{"compound": "CdHg5S2Se4", "space_group": "P1, #1", "system": "+0.5% biaxial strain in the (001) plane", "method": "DFT (PBEsol)", "volume per atom [Å³ per atom]": 28}
{"compound": "NiPtAl2", "space_group": "P4/mmm", "method": "DFT (PBEsol)", "volume per atom [Å³ per atom]": 13}